Formula  Case  Functional  Remark  Core-level Ga 2p binding-energy shift (relative to Ga on Al's site at charge 0) [eV]
corundum (Al2O3)  lanthanum-gallium pair (LaAl–GaAl), charge -2, atom: Ga with 6 O at 2.06 to 2.51 Å, part of the defect  HSE06 ΔSCF on r²SCAN geometries  such values missed their lab check, which had only other elements  -2.99